Calculated properties

* chalcopyrite BeSnAs2 [I-42d]: r2SCAN electronic permittivity by r2SCAN 11.47